First-principles data

A H interstitial defect next to S at the O position in monoclinic hafnium oxide (O site surrounded by 3 Hf atoms averaging 2.08 Å away, m$_{tot}$(q = 0) = 1 μB, m$_{tot}$(q = -1) = 0 μB) was studied in HISS + one-dimensional multiphonon theory with HSE06 coupling (remark: one charge is never the lowest (negative U); the host also self-traps holes; from an extrapolated curve; other routes probably dominate; such values missed their lab check badly, and real capture can be far faster), where its direct multiphonon capture cross-section at 300 K (hole capture at charge -1) equals 2.5e-22 cm². Within LAK ΔSCF on r2SCAN geometries, an O atom (neighbours Zn at 1.90 Å (which has 4 O), Zn at 1.95 Å (4 O), Zn at 1.96 Å (4 O), In at 2.16 Å (6 O); 2.7 Å from the defect) at an O vacancy holding one H (charge -1; as H on metal; the missing O was bonded to 2 In, 1 Ga and 1 Zn; nearest metals In at 1.8 Å, In at 2.2 Å, Ga at 2.4 Å, Zn at 2.8 Å and Zn at 3.4 Å) in amorphous In-Ga-Zn oxide (In:Ga:Zn = 2:1:3) (remark: not checked against measurements; a learned potential made the glass; it may ionize in a larger cell; metals trap two of the electrons, and in HSE06 such forms are almost never as stable as charge +1; includes a lasting rearrangement of the glass; without the cell's charged background, about 0.2 eV higher per unit of positive charge) is found to have a core-level O 1s binding-energy shift (relative to its element's mean in the defect-free film) of 0.10 eV. Within DD-PBE0 on HSE06 geometries, a H interstitial defect next to Mg at the Zr position in monoclinic zirconia (0 charge state, S = 1/2, symmetry close to C1) (remark: this charge is never the stable one) is found to have a net spin on all the H atoms of 0.00 electrons, a net spin on all the Mg atoms of 0.00 electrons, a net spin on all the O atoms of 1.03 electrons and a net spin on all the Zr atoms of -0.03 electrons. P at the C position next to B at the C position in 4H-silicon carbide (4H polytype, charge +1, spin 1/2, on the quasi-cubic site of C and the quasi-cubic site of C, about C1 symmetry, nucleus: C with 4 Si at 1.88 to 1.90 Å, 3.07 Å from the atom with the most spin) was studied in r2SCAN on HSE06 geometries (remark: in a test radical the isotropic part was over 25% off the all-electron value), where its isotropic ¹³C hyperfine coupling a equals 22.2 MHz and its axial ¹³C hyperfine coupling b (A∥ = a + 2b) equals 8.01 MHz. MgZnO$_2$, Pmc2₁ phase, with 6.25% of Mg replaced by Ce (1.3 × 10^21 cm^-3) (ordered alloy, periodic dopants in charge state q = 0, undoped lattice parameters from r2SCAN, w/o SOC) was studied in r²SCAN (remark: not checked against measurements; dopant states pin the Fermi level, so the carrier count is an estimate), where its mean energy of the lowest majority-spin Ce f level in the conduction band (above the valence band edge) equals 3.35 eV, its bottom of the lowest majority-spin Ce f level in the conduction band (above the valence band edge) equals 3.33 eV, its top of the lowest majority-spin Ce f level in the conduction band (above the valence band edge) equals 3.36 eV, its filling of the lowest majority-spin Ce f level in the conduction band equals 100 % and its share on Ce of the lowest majority-spin Ce f level in the conduction band equals 92 %. Within optB86b-vdW on r2SCAN geometries, Cd at the Cu position in copper dialuminide (CuAl$_2$) (space group I4/mcm) (rich limits from the elemental reference phases or the onset of spontaneous vacancy formation, neglecting secondary compound phases) (remark: not checked against measurements) is found to have a solution energy (Cu-rich, Cd from bulk Cd) of 1.55 eV and a solution energy (Al-rich, Cd from bulk Cd) of 1.07 eV. Within r2SCAN+rVV10, antipolar orthorhombic (Pbca) ZrO2 with Ce on 12.5% of the cation sites (clamped to the polar phase's (001) plane at 0% biaxial strain, in its own lowest orientation, one quasi-random Zr28Ce4O64 cell) is found to have a mean Bader charge of Ce of 2.41 e, a mean Bader charge of Zr of 2.69 e and a mean Bader charge of O of -1.33 e. An isolated [100] nanowire with a diameter of 0.93 nm, made of zirconium disilicide (ZrSi$_2$) (space group Cmcm) (longitudinal transport at 300 K, one 15-atom Zr$_5$Si$_{10}$ unit per period) was studied in PBEsol on rescaled r2SCAN geometries (remark: not checked against measurements; partly reconstructed from the ideal cut; its moments gain little, and may vanish with more k-points), where its ballistic conductance equals 2.46 G₀, its ballistic conductance per cross-sectional area equals 0.284 ×10¹⁵ S/m², its ratio to the bulk's ballistic conductance per area equals 0.836, its ratio to the bulk's conductivity (at the same constant relaxation time) equals 0.438 and its share of the ballistic conductance in the majority spin channel equals 59 %.